First-principles data

AlAuZr [P-6m2] by HSE -> lowest Γ-point phonon frequency excluding acoustic modes (imaginary reported as negative) 94.81 cm^-1
LiNa2N9 [C2/m] by r2SCAN+D3(BJ) -> static relative permittivity 6.9
zinc-blende CdTe [F-43m], -2% biaxial strain in the (110) plane by DD-RSH-CAM -> computed minimum direct band gap 1.702 eV [experimental value: unstrained CdTe (zinc blende, F-43m): band gap = 1.5 eV]
InCu3Ba [I4mm], at the lattice parameters of BaAg3In by GGA-PBEsol (remark: without LO-TO splitting) -> highest-frequency Γ mode without LO–TO splitting 131 cm^-1
Ga5PAsSb3 [R3m], +0.5% [11-20] uniaxial strain by GGA-PBEsol (remark: without LO-TO splitting) -> highest-frequency Γ mode without LO–TO splitting 338 cm^-1
InGaAl2N4 [P-42m], +1.6% biaxial strain in the (110) plane by r²SCAN -> computed minimum direct band gap 2.131 eV
AlInCaGe2 [P3m1] by rev-vdW-DF2 -> average DOS within approximately ±0.2 eV of the Fermi level 0.133 states/eV per atom
HfRb2Br6 [I4/m] by r²SCAN -> formation energy per atom -1.99 eV atom⁻¹